DFT results

formula; case; functional; remark; result
NiSi2 deposition on Si-terminated NiSi2(111) by thermal ALD with alternating exposures to first (η⁵-C5H5)Ni(η³-C3H5) and then Si3H8; doses: 10 Pa for 2 s then 100 Pa for 10 s, with 5 s purges; a mean-field microkinetic model on rev-vdW-DF2 (worse than guessing on published processes); "this model missed its lab check; growth from the precursor alone may be false; the model has no sink for the precursor's carbon, so any that stays limits growth; self-limited growth, off the film's composition; the amount may depend on the film's assumed reach"; "net Ni growth per cycle (100 °C) 11 atoms/nm²; net Si growth per cycle (100 °C) 12 atoms/nm²"
thermal ALD of Ni2Si on Ni-terminated δ-Ni2Si(100) (b < a < c setting) using NiCl2 followed by Si3H8; doses: 10 Pa for 2 s then 100 Pa for 10 s, with 5 s purges; a mean-field microkinetic model on rev-vdW-DF2 (worse than guessing on published processes); "this model missed its lab check; growth from the precursor alone may be false; some by-products' volatility is assumed; saturation is unsure, as dense layers rebuild the surface; by-products leave only because the model's crowding weakens their binding; self-limited growth, off the film's composition; the amount may depend on the film's assumed reach; growth may be false, as a reactant would probably just condense"; "net Ni growth per cycle (100 °C) 15 atoms/nm²; net Si growth per cycle (100 °C) 31 atoms/nm²"
thermal ALD process for NiSi with Ni(CH2CHCH2)2 as the first precursor and Si2H6 as the second reactant on Ni- and Si-co-terminated NiSi(111); doses: 10 Pa for 2 s then 100 Pa for 10 s, with 5 s purges; a mean-field microkinetic model on rev-vdW-DF2 (worse than guessing on published processes); "this model missed its lab check; growth from the precursor alone may be false; the model has no sink for the precursor's carbon, so any that stays limits growth; unlimited, CVD-like growth from an endless supply of gas, off the film's composition, with solid C favoured; the amount may depend on the film's assumed reach; the precursor alone deposits more if its residues can form a compound"; "net Ni growth per cycle (400 °C) 48 atoms/nm²; net Si growth per cycle (400 °C) 96 atoms/nm²"